Computed values

According to LAK on r2SCAN geometries, an O atom (bonded to 1 In and 2 Ga; 3.58 Å from the defect) at interstitial H (charge +1; as a hydroxyl; nearest metals Zn at 2.2 Å, Ga at 2.3 Å, In at 2.4 Å, In at 2.6 Å and Zn at 2.7 Å) in a-InGaZnO4 (remark: such values missed their lab check; a learned potential made the glass) has a ¹⁷O quadrupole coupling C_Q (eQV_zz/h) of 3.29 MHz.